Calculated properties

With DFT (r2SCAN), we obtain for P on F's site in CaF2 (Fm-3m) a phosphorus displacement from the lattice site in the +2 charge state of 2.85 angstrom.